BiSb$_3$Te$_6$ (#11), Mössbauer hyperfine parameters of 121Sb | r2SCAN+rVV10 | average isomer shift relative to InSb -5.79 mm/s